1. Mo5IrB6 [Amm2, no. 38], no spin: r2SCAN meta-GGA ΔEf -0.4 eV/atom
2. Cs6SBr (021) [C2/m, no. 12]: r²SCAN+rVV10 surface formation energy 0.1 J/m²
3. La2GaAlO6 [P21/c, no. 14], temperature: 400: Boltzmann equation in r²SCAN κl,avg (400 K, phonon BTE, r2SCAN) 3.97 W m⁻¹ K⁻¹, κ_lat along the lowest-conductivity axis (T = 400 K, BTE, r²SCAN) 3.58 W m⁻¹ K⁻¹, lattice thermal conductivity anisotropy ratio κ_max/κ_min at 400 K (BTE, r2SCAN) 1.26, average frequency-normalised phonon linewidth at 400 K (Boltzmann transport, r2SCAN) 3.84 %, off-diagonal fraction κOD/κL at 400 K (BTE, r2SCAN) 23.15 %
4. Li19Cu2Zn3Si8 [P-4, no. 81]: r2SCAN meta-GGA spectral width of the transparent region above the lowest plasmon frequency 0.50 eV, hyperbolic window width ΔE 0.00 eV, C*ab 32, L* 51, a* (CIE 1976 L*a*b*) -8, color coordinate b* -31
5. GaSbTe [R-3m, no. 166]: HSE06+D3 ΔEf -0.2 eV/atom
6. rock-salt zirconium monoarsenide: r2SCAN meta-GGA ΔEf -1.3 eV/atom
7. Ta2PdSe6 [C2/m, no. 12]: G₀W₀@r²SCAN G0W0 quasiparticle lifetime of electrons 2 eV above the Fermi level 6.3 fs, inelastic mean free path (IMFP) of 2 eV electrons from G₀W₀ 1.8 nm, inelastic mean free path (IMFP) of 5 eV electrons from G₀W₀ 0.7 nm, τh at 2 eV (G₀W₀) 9.2 fs, hot-hole inelastic mean free path λh at 2 eV from one-shot GW 2.1 nm
8. Sc4HfN5 [I4/m, no. 87]: r2SCAN meta-GGA electron-phonon resistivity at 300 K 11 μΩ-cm
9. MnFeNi2B4 (111) [Pmm2, no. 25]: r2SCAN meta-GGA surface formation energy 2.0 J/m²
10. CdV4O11 [C2/m, no. 12]: r2SCAN meta-GGA shear modulus G 50 GPa, Young's modulus (Y) 128 GPa
11. CuAu3Ga2Al2Te8 [P-4, no. 81]: HSE06 hybrid DFT ρ_calc 6.59 g/cm3, energy above the convex hull of competing phases 18 meV atom⁻¹
12. NiGe4As2 (111) [Pnma, no. 62], no spin: r2SCAN meta-GGA surface formation energy 0.6 J/m²